formula; space group; system; theory; remark; result
amorphous Ti45Si30C25; -; melt-quenched; r2SCAN on PBEsol geometries; "some light atoms bonded to each other; a learned potential made the glass"; "rough share of the projected density of states at the Fermi level (on Ti) 89 %; rough share of the projected density of states at the Fermi level (on Si) 6 %; rough share of the projected density of states at the Fermi level (on C) 5 %"
CuAl2 (copper dialuminide); I4/mcm; ruthenium atoms randomly occupying copper lattice sites, 6.2 defects per 100 lattice sites, i.e. 19% of the Cu sublattice; r2SCAN on PBEsol geometries; -; "rough share of the projected density of states at the Fermi level (on Cu) 36 %; rough share of the projected density of states at the Fermi level (on Al) 37 %; rough share of the projected density of states at the Fermi level (on Ru) 28 %"
amorphous Ti54N36O10 (a-Ti54N36O10); -; melt-quench model; r2SCAN on PBEsol geometries; "one sample is partly crystalline; a learned potential made the glass"; "rough share of the projected density of states at the Fermi level (on Ti) 93 %; rough share of the projected density of states at the Fermi level (on N) 5 %; rough share of the projected density of states at the Fermi level (on O) 2 %"
WC; P-6m2; randomly placed Cu atoms on W sites, 2.9 per 100 lattice sites, or 6% of the W sites; r2SCAN on PBEsol geometries; -; "rough share of the projected density of states at the Fermi level (on W) 76 %; rough share of the projected density of states at the Fermi level (on C) 17 %; rough share of the projected density of states at the Fermi level (on Cu) 6 %"
Mo; Im-3m; randomly placed Sb atoms on Mo sites, 12.0 per 100 lattice sites; r2SCAN on PBEsol geometries; -; "rough share of the projected density of states at the Fermi level (on Mo) 97 %; rough share of the projected density of states at the Fermi level (on Sb) 3 %"
amorphous Mo60N15O25 (a-Mo60N15O25); -; melt-quench model; r2SCAN on PBEsol geometries; a learned potential made the glass; "rough share of the projected density of states at the Fermi level (on Mo) 93 %; rough share of the projected density of states at the Fermi level (on N) 3 %; rough share of the projected density of states at the Fermi level (on O) 5 %"
amorphous Ta60Al15C25 (a-Ta60Al15C25); -; melt-quench model; r2SCAN on PBEsol geometries; a learned potential made the glass; "rough share of the projected density of states at the Fermi level (on Ta) 94 %; rough share of the projected density of states at the Fermi level (on Al) 2 %; rough share of the projected density of states at the Fermi level (on C) 4 %"
amorphous Mo54Si36N10 (a-Mo54Si36N10); -; melt-quench model; r2SCAN on PBEsol geometries; a learned potential made the glass; "rough share of the projected density of states at the Fermi level (on Mo) 94 %; rough share of the projected density of states at the Fermi level (on Si) 4 %; rough share of the projected density of states at the Fermi level (on N) 2 %"